Calculated properties

PBEsol gives ZnMgTi2La4N2 [I4/mmm] a single-crystal elastic constant C13 of 44.70 GPa, a single-crystal elastic constant C33 of 220.8 GPa, a single-crystal elastic constant C44 of 40.58 GPa, a maximum site-projected spin moment of 0.475 μ_B, a ν_VRH of 0.262 and a longitudinal wave velocity of the polycrystalline aggregate of 4.747 km s⁻¹. PBEsol gives K2NaBr3 [I4/mmm] a single-crystal elastic constant C13 of 5.75 GPa, a single-crystal elastic constant C33 of 39.05 GPa, a single-crystal elastic constant C44 of 5.83 GPa, a ν_VRH of 0.273, a longitudinal wave velocity of the polycrystalline aggregate of 3.123 km s⁻¹ and a S-wave velocity of the polycrystalline material of 1.746 km s⁻¹.